{"compound": "F_O in amorphous In-Ga-Zn-O (In:Ga:Zn = 2:1:2)", "system": "at an O site originally bonded to Zn at 2.01 Å, In at 2.08 Å, In at 2.19 Å, In at 2.24 Å", "method": "HISS", "remark": "a learned potential made the glass; not checked against measurements; one site in one model; the ion has left its site, so it's more like an interstitial near a neutral vacancy", "(+/-) defect level below the bottom of the conduction band [eV]": -0.18}
{"compound": "monoclinic (P21/c) HfO2 with Mg on 3.12% of the cation sites and compensating vacancies on 1.56% of the O sites", "system": "clamped to the polar phase's (111) plane at +3% biaxial strain, in its own lowest orientation, one quasi-random Hf31MgO63 cell", "method": "HSE06 on r2SCAN+rVV10 geometries", "remark": "not checked against measurements", "calculated band gap E_g (counting any defect levels) [eV]": 5.47}
{"compound": "the gas-phase dissociative electron attachment e⁻ + tBuNHNH2 → (CH3)2CNHNH2 + CH3⁻", "system": "parent molecule: tert-butylhydrazine", "method": "B2GP-PLYP-D3(BJ)//ωB97X-D3(BJ)", "remark": "not checked against measurements", "thermochemical threshold at 0 K [eV]": 3.38}
{"compound": "gaseous CF3CCCF2CF2", "method": "ωB97M-V//ωB97X-D3(BJ)", "remark": "not checked against measurements", "AEA (anion rearranges) [eV]": 2.86}
{"compound": "isolated Ir adatom at the B-type step (triangular microfacet) on Ru(0001)", "method": "transition-state theory on PBEsol", "remark": "the same calculation in r2SCAN+rVV10 missed its lab check on barriers", "hopping rate per path for step descent at 25 °C [s⁻¹]": 17000, "hopping rate per path for step descent at 100 °C [s⁻¹]": 700000, "hopping rate per path for step descent at 250 °C [s⁻¹]": 4.9e+07, "hopping rate per path for step descent at 400 °C [s⁻¹]": 5.1e+08}
{"compound": "gas-phase reaction MoO(NH2)4 → MoO(NH2)3 + NH2", "method": "a collision-limit estimate on PBE0-D3(BJ)", "remark": "not checked against measurements", "upper bound on log10(k∞/s⁻¹) at 200 °C": -2.5, "upper bound on log10(k∞/s⁻¹) at 300 °C": 1.3, "upper bound on log10(k∞/s⁻¹) at 400 °C": 4.0}
{"compound": "a-Al2O3 functionalized with OH at 7.2 groups/nm²", "system": "Si atom (in Cl2Si; bonded to 2 Cl, and to O and Al of the surface) of reacted SiCl2 (turned into Cl2HOSi (with OH from the slab, on Al)), coverage 0.90 per nm²", "method": "HSE06 ΔSCF on r2SCAN+rVV10 geometries", "remark": "not checked against measurements; one small patch, and a learned potential made the glass; the surface is metastable, as it has a lower form; other products may be lower", "ΔBE(Si 2p3/2) vs. gas-phase SiCl2 (reference Si bonded to 2 Cl) [eV]": -2.67}
{"compound": "dication [Al(C6H5O3)(H2O)4]²⁺ in water", "system": "octahedral, singlet, ligand bound by 1 carbonyl O and 1 phenolic O; ligand, in any protonation state: maltolate", "method": "B3LYP-D4/C-PCM with no outer waters", "largest harmonic wavenumber [cm⁻¹]": 3806}
{"compound": "reaction AsOI⁺(g) → AsO⁺(g) + I(g)", "method": "ωB97M-V//ωB97X-D3(BJ)", "remark": "not checked against measurements", "energy of dissociation at 0 K [eV]": 0.95}
{"compound": "InGaZnO4 (amorphous)", "system": "11 O atoms (those within 4 Å of the defect) at an O vacancy (charge 0; the missing O was bonded to 1 In and 3 Zn; nearest metals In at 1.5 Å, Zn at 2.0 Å, Zn at 2.1 Å, Zn at 2.2 Å and Ga at 3.9 Å)", "method": "r²SCAN", "remark": "not checked against measurements; a learned potential made the glass", "mean O 1s binding energy shift in the initial-state approximation, relative to the same atoms without the defect [eV]": 0.18}
{"compound": "zincblende gallium monoarsenide", "system": "(H_i–H_i) defect complex, charge 0", "method": "r²SCAN", "remark": "such values missed their lab check, which had only other elements; one k-point can split like atoms by about 0.3 eV", "average change in gallium 2p binding energy from its perfect-crystal value for 4 atoms 2.5 Å from the defect center (initial-state approximation) [eV]": 0.04, "average change in gallium 2p binding energy from its perfect-crystal value for 4 atoms 4.7 Å from the defect center (initial-state approximation) [eV]": 0.00}
{"compound": "gaseous SiH3SiH", "system": "name: silylsilylene", "method": "r2SCAN-D4//ωB97X-D3(BJ)", "remark": "this method's mean absolute error is over its lab check's limit", "vertical ionization energy [eV]": 8.64}